First-principles data

formula & system & method & remark & activation energy (E$_{a}$) relative to the adsorbed reactant state [eV] \\
\hline
surface reaction Si$_{2}$H$_{6}$_ads → SiH$_{3}$SiH$_{2}$_ads + H_ads on Mo(110) with 5.3 × 10¹⁴ cm⁻² of preadsorbed Cl & 1.12 nm² cell & optB88-vdW//rev-vdW-DF2 & the same calculation in rev-vdW-DF2 missed its lab check on clean surfaces' barriers; an adsorbate has partly split; it may split as it lands; the top lies below the separated reactants or products & 0.07 \\